At the transition-state theory on HSE06-D3(BJ)//r2SCAN+rVV10 level, the etch step (*O)3Si(CH3) + H2O(g) → (*O)2Si(CH3)(OH) + *OH (H2O breaking the Si-O back bond) on α-cristobalite SiO2(101) with 4.9 Si-CH3 per nm² (simulation box with 1.63 nm² in-plane area) (remark: r2SCAN+rVV10 missed its lab check on barriers; a lower path may exist) shows a log10 of the forward rate per vacant site (s⁻¹) from the gas at a reactant partial pressure of 1 Torr and 25 °C of -24.3, a log10 of the forward rate per vacant site (s⁻¹) from the gas at a reactant partial pressure of 1 Torr and 250 °C of -13.2, a log10 of the forward rate per vacant site (s⁻¹) from the gas at a reactant partial pressure of 1 Torr and 600 °C of -7.1, a log₁₀ of the surface reaction rate constant k (s⁻¹) from the adsorbed state at 25 °C of -18.8, a log₁₀ of the surface reaction rate constant k (s⁻¹) from the adsorbed state at 250 °C of -5.8 and a log₁₀ of the surface reaction rate constant k (s⁻¹) from the adsorbed state at 600 °C of 1.1. According to transition-state theory on HSE06-D3(BJ)//r2SCAN+rVV10, the reaction PH3(g) + H* → PH2* + H2(g) (exchange with a surface group; the two bonds swap partners) at a surface Si atom on H-covered Si(110) (1.25 nm² cell) (remark: not checked against measurements) has a log10 of the rate in s⁻¹ per unoccupied site for gas-phase reactant at 1 Torr crossing the barrier at 400 °C of -11.9, a log10 of the rate in s⁻¹ per unoccupied site for gas-phase reactant at 1 Torr crossing the barrier at 600 °C of -8.4, a log10 of the rate in s⁻¹ per unoccupied site for gas-phase reactant at 1 Torr crossing the barrier at 800 °C of -6.2 and a log10 of the rate in s⁻¹ per unoccupied site for gas-phase reactant at 1 Torr crossing the barrier at 1000 °C of -4.6.